Simulation summary

## InAl4P3As2 (space group R3m)
revTPSS results
calculated width of the largest electronic gap close to EF: 1.246 eV
calculated HOMO-LUMO energy gap ΔEHL: 1.246 eV

## Cd10SeSTe8 (space group Pm)
mBJ results
CBM effective mass: 0.17 m₀